Simulation summary

crystal & space group & case & theory & remark & result & measured \\
\hline
Ga$_4$InAs$_5$(3 0 1) slab & P2$_1$ & - & r2SCAN+rVV10 & - & surface energy per unit area 0.7 J m⁻² & - \\
Mo$_3$Te$_3$S & R-3 & - & r2SCAN & - & density 6.61 g/cm^3; E$_{hull}$ (compound itself excluded from the hull) 31 meV per atom; E$_{coh}$ 4.21 eV per atom; D(E$_F$) 0.56 per eV per atom & - \\
Al$_2$OsFeTa$_2$ & Cmcm & - & r2SCAN & - & density 12.36 g/cm^3; E$_{hull}$ (compound itself excluded from the hull) 29 meV per atom; E$_{coh}$ 6.39 eV per atom; D(E$_F$) 0.47 per eV per atom & - \\
ZnCd$_3$O$_4$ & P-43m & ion: O, by: vacancy, directions: 3 & HSE06 (on a learned potential's structures, which DFT didn't relax again where its forces were small, with any size correction from that potential's own relaxations, and in HSE06's lattice) & here with no correction for the supercell's size & HSE06 migration energy for three-dimensional vacancy-mediated O diffusion 0.96 eV & - \\
KBaLaSiO5 & Ima2 & - & r2SCAN & - & average volume per atom 16 Å^3/atom & - \\
epsilon-NbN & P63/mmc & (10-10) surface & r2SCAN & - & work function 3.4 eV & NbN (phase not stated): work function = 3.92 eV \\
GaCoS$_3$ & R3m & - & r2SCAN+rVV10 & - & density 4.22 g/cm^3; E$_{hull}$ (compound itself excluded from the hull) 70 meV per atom; E$_{coh}$ 4.06 eV per atom & - \\
RhRuFeGe & F-43m & - & r2SCAN & - & calculated bandgap 0.0 eV & - \\
V$_7$La$_{24}$BO$_{48}$ & Pm & - & r2SCAN+U & - & modulus of elasticity in shear 43 GPa; Young modulus 116 GPa & - \\
Cd$_6$K$_{12}$Te$_{11}$ & Cm & - & r2SCAN+rVV10 & - & E$_{hull}$ (compound itself excluded from the hull) 45 meV per atom & - \\
YWO4 & P-1 & - & r2SCAN & - & formation energy per atom -2.9 eV per atom & - \\
Y$_2$Ca$_9$O$_{12}$ & C2/m & - & r2SCANh & - & formation energy per atom -3.3 eV per atom & - \\
Ti$_2$ZrRb$_2$O$_7$ & P2$_1$/m & - & r2SCAN & - & formation energy per atom -3.1 eV per atom & - \\
La6Zn2O6Te2Se3 & I-4m2 & - & r2SCAN & - & modulus of elasticity in shear 37 GPa; Young modulus 95 GPa & - \\
AuBa$_4$KS$_4$ & I4/mmm & neutral vacant S site & r2SCAN & - & change in total supercell magnetisation on introducing a vacancy 0.39 Bohr magnetons & - \\
FeMo$_{20}$Si$_{42}$ & P2 & compare: mixture & PBEsol & - & GGA-PBEsol atomic volume 13.17 Å^3/atom; PBEsol formation enthalpy ΔH$_f$ at 0 K -0.555 eV per atom; PBEsol max. site moment 1.29 Bohr magnetons & - \\
ZrTiIn2 & I4/mmm & - & r2SCAN & - & modulus of elasticity in shear 56 GPa; Young modulus 140 GPa & - \\
Co$_3$Ti$_2$Si & P6$_3$/mmc & - & r2SCAN & - & rms Fermi velocity 2.25 10⁵ m/s; Drude plasma frequency for E ∥ a 2.77 eV; b-axis plasma frequency 2.77 eV; ω$_p$,c 3.92 eV & - \\
Rb3Rh2I9 & P63/mmc & - & vdW-DF-cx & - & formation energy per atom -0.8 eV per atom & - \\
barium tungsten oxide (BaWO$_4$) & P2$_1$/c & - & HSE06 & - & calculated bandgap 5.2 eV & - \\
TaNi5Bi2 & I4/mmm & - & r2SCAN+rVV10 & - & density 11.36 g/cm^3; E$_{coh}$ 4.82 eV per atom; D(E$_F$) 0.594 per eV per atom & - \\
BaPtTe2 & Cmcm & - & r2SCAN+rVV10 & - & modulus of elasticity in shear 15 GPa; Young modulus 38 GPa & - \\
Ir$_2$Ca$_3$ & R-3 & - & r2SCAN & the magnetic order is undecided & magnetic moment 0.1 Bohr magnetons per atom & - \\
Al$_2$BeSiAs$_4$ & I-42m & - & r2SCAN & - & density 3.88 g/cm^3; E$_{hull}$ (compound itself excluded from the hull) 27 meV per atom; E$_{coh}$ 3.82 eV per atom & - \\
Ta3W5Mo4 & C2/m & (11-1) surface & r2SCAN & - & surface energy per unit area 3.2 J m⁻² & - \\
SnTeO$_4$F$_2$ & P2$_1$ & ISPIN = 1 & r2SCAN+rVV10 & - & calculated minimum direct band gap 2.08 eV & - \\
Ca3SnO & P63/mmc & (10-10) surface & r2SCAN & - & surface energy per unit area 1.0 J m⁻² & - \\
hexagonal perovskite Ta$_4$Ba$_5$O$_{15}$ & - & ion: Cu, by: interstitial, directions: 1 & HSE06 (on a learned potential's structures, which DFT didn't relax again where its forces were small, with any size correction from that potential's own relaxations, and in HSE06's lattice) & - & lowest barrier to long-range interstitial Cu migration with the HSE06 hybrid functional 1.51 eV & - \\
In$_{15}$AgBa$_{24}$P$_{32}$ & P1 & ISPIN = 1 & HSEsol & - & average volume per atom 29 Å^3/atom & - \\
SrGeTeO6 & P312 & - & r2SCAN & - & bulk modulus B 112 GPa & - \\
AlSr$_3$LiSb$_2$Se$_2$ & P2$_1$/c & neutral vacant Se site & r2SCAN+rVV10 & - & change in total supercell magnetisation on introducing a vacancy 0.00 Bohr magnetons & - \\
Rb$_5$Mn$_2$O$_{12}$ & P-1 & - & r2SCAN & - & magnetic moment 0.2 Bohr magnetons per atom & - \\